Computed values

At the GGA-PBEsol level, hexagonal HgS (space group P63mc, No. 186) ([11-20] axis strained uniaxially by -2%) shows an energy relative to the unstrained cell of 1.367 meV/atom and a uniaxial stress, positive in tension of -0.858 GPa.

At the SevenNet-0 (machine-learned potential) level, trigonal CdSiCS (space group P3m1, No. 156) ([0001] axis strained uniaxially by -1.5%) shows an energy relative to the unstrained cell of 2.845 meV/atom and a uniaxial stress, positive in tension of -3.832 GPa.